Within AM05, LiNbO3-type MgTiO3 [R3c] (-2% biaxial strain in the (0001) plane) is found to have a computed band gap of 3.48 eV. In experiments on unstrained MgTiO3 (R-3), the band gap is 3.7 eV (298 K).

Cr<sub>3</sub>FeCo<sub>4</sub> [I4/mmm, #139] ((001) plane strained biaxially by -3%) was studied in PET-OMat-S (machine-learned potential), where its volume equals 10.4 Å³ per atom.

Within r2SCAN, WPt<sub>6</sub>Ga [P4/mmm, #123] is found to have a formation energy of -0.33 eV per atom.

Within PET-MAD-S 1.6 (machine-learned potential), BeSe2 [Pa-3] (at 2 GPa) is found to have an enthalpy relative to the Pnnm structure of -28.19 meV/atom.

Within SevenNet-0 (machine-learned potential), W2GaC [P63/mmc] (on the lattice of Cr2GaC) is found to have a shear modulus (Hill average) of 95.74 GPa, a Young's modulus (Hill average) of 274.1 GPa, an elastic constant C11 of 859.9 GPa, an elastic constant C12 of 670.4 GPa, an elastic constant C13 of 639.0 GPa and an elastic constant C33 of 641.7 GPa.

Within LDA+U, SnO<sub>2</sub> [P6<sub>3</sub>/mmc, #194] is found to have an electron effective mass of 0.23 electron masses. In experiments on SnO2 (rutile, P42/mnm), the electron mass is 0.24 m_e.

BaTeF<sub>6</sub> [C2, #5] was studied in r2SCAN (remark: doubtful: it includes the strain energy of another functional's geometry), where its formation energy equals -2.99 eV per atom.

LiClF [I4/mmm, #139] was studied in BEEF-vdW, where its computed band gap equals 1.33 eV.

Lu<sub>2</sub>Cu<sub>2</sub>SrPbS<sub>6</sub> [Amm2, #38] (-0.75% strain applied along the [100] axis) was studied in HSE06, where its lattice constant a equals 9.979 Å, its lattice constant b equals 3.900 Å, its lattice constant c equals 13.01 Å, its density equals 6.323 g/cm³, its mean distance to the nearest neighbour equals 2.502 Å and its shortest distance from Sr to its first shell of neighbours equals 2.973 Å.

Within PBEsol, Zr2VMnGe2 [P-4m2] (remark: doubtful) is found to have a shear modulus (Hill average) of 73.12 GPa, a Young's modulus (Hill average) of 188.5 GPa, an elastic constant C11 of 203.7 GPa, an elastic constant C12 of 150.4 GPa, an elastic constant C13 of 86.34 GPa and an elastic constant C33 of 289.3 GPa.

Co<sub>4</sub>FePtNi<sub>12</sub> [P-1, #2] (-2% strain applied along the [100] axis) was studied in EAM (force field), where its volume equals 11.0 Å³ per atom.

Within PBEsol, Mn<sub>15</sub>Co [Cmmm, #65] (remark: doubtful) is found to have a magnetic moment of 0.01 μB per atom.